Computed values

According to ωB97M-V//ωB97X-D3(BJ), gaseous MnCp(CO)2 (name: dicarbonyl(cyclopentadienyl)manganese) (remark: not checked against measurements; a ground state's spin is unsure) has an AIE of 6.55 eV.
According to ωB97M-V//ωB97X-D3(BJ), gaseous Te(NiPr2) (name: (diisopropylamido)tellurium) (remark: not checked against measurements; a ground state's spin is unsure; spin-contaminated) has an AIE of 7.17 eV.